First-principles data

| Formula | Symmetry | Method | Formation energy from the elements [eV per atom] |
|---|---|---|---|
| Cs2NaNbOCl5 | I4mm | DFT-r2SCAN | -2.11 |
| Ni2CuSn4 | R-3m | DFT-r2SCAN | -0.13 |